Simulation summary

cyclopentadiene molecule adsorbed on the (111) face of iridium by detailed balance with unit sticking on RPBE//rev-vdW-DF2 (remark: the same calculation in rev-vdW-DF2 missed its lab check on binding energies) => common logarithm of the desorption rate coefficient k_des in s⁻¹ at 200 °C 8.7, common logarithm of the desorption rate coefficient k_des in s⁻¹ at 300 °C 10.4, common logarithm of the desorption rate coefficient k_des in s⁻¹ at 400 °C 11.6
Ru(Me-amd)2(CO)2 adsorbed on Ru(10-11), Me-amd: N,N'-dimethylacetamidinate by detailed balance with unit sticking on optB88-vdW//rev-vdW-DF2 (remark: the same calculation in rev-vdW-DF2 missed its lab check on binding energies; some starts fell apart, so it may be short-lived) => common logarithm of the desorption rate coefficient k_des in s⁻¹ at 200 °C -30.7, common logarithm of the desorption rate coefficient k_des in s⁻¹ at 300 °C -20.9, common logarithm of the desorption rate coefficient k_des in s⁻¹ at 400 °C -14.1
CH3CHNC(CH3)NC(CH2)CH3 on Ni-terminated delta-Ni2Si(100) (axes b < a < c) by detailed balance with unit sticking on optB88-vdW//rev-vdW-DF2 (remark: the same calculation in rev-vdW-DF2 missed its lab check on binding energies) => common logarithm of the desorption rate coefficient k_des in s⁻¹ at 200 °C -11.0, common logarithm of the desorption rate coefficient k_des in s⁻¹ at 300 °C -5.4, common logarithm of the desorption rate coefficient k_des in s⁻¹ at 400 °C -1.5
(CH3)3CNH2* on tetragonal MoSi2(110) (Mo/Si termination) by detailed balance with unit sticking on r²SCAN+rVV10//rev-vdW-DF2 (remark: the same calculation in rev-vdW-DF2 missed its lab check on binding energies) => common logarithm of the desorption rate coefficient k_des in s⁻¹ at 200 °C 2.9, common logarithm of the desorption rate coefficient k_des in s⁻¹ at 300 °C 5.3, common logarithm of the desorption rate coefficient k_des in s⁻¹ at 400 °C 7.0
PH3 on Ni/Si-terminated NiSi(111) by detailed balance with unit sticking on rev-vdW-DF2 (remark: this method missed its lab check on binding energies) => common logarithm of the desorption rate coefficient k_des in s⁻¹ at 200 °C 8.1, common logarithm of the desorption rate coefficient k_des in s⁻¹ at 300 °C 9.4, common logarithm of the desorption rate coefficient k_des in s⁻¹ at 400 °C 10.3
H2 on Al/Rh-terminated RhAl(110) by detailed balance with unit sticking on optB88-vdW//rev-vdW-DF2 (remark: the same calculation in rev-vdW-DF2 missed its lab check on binding energies) => common logarithm of the desorption rate coefficient k_des in s⁻¹ at 200 °C 10.5, common logarithm of the desorption rate coefficient k_des in s⁻¹ at 300 °C 11.2, common logarithm of the desorption rate coefficient k_des in s⁻¹ at 400 °C 11.6
HF* on the Mo/N-terminated β-Mo2N(001) surface by detailed balance with unit sticking on optB88-vdW//rev-vdW-DF2 (remark: the same calculation in rev-vdW-DF2 missed its lab check on binding energies) => common logarithm of the desorption rate coefficient k_des in s⁻¹ at 200 °C 9.5, common logarithm of the desorption rate coefficient k_des in s⁻¹ at 300 °C 10.4, common logarithm of the desorption rate coefficient k_des in s⁻¹ at 400 °C 10.9
WOBr_ads on tungsten (110) by detailed balance with unit sticking on RPBE//rev-vdW-DF2 (remark: the same calculation in rev-vdW-DF2 missed its lab check on binding energies) => common logarithm of the desorption rate coefficient k_des in s⁻¹ at 200 °C -37.9, common logarithm of the desorption rate coefficient k_des in s⁻¹ at 300 °C -28.0, common logarithm of the desorption rate coefficient k_des in s⁻¹ at 400 °C -21.1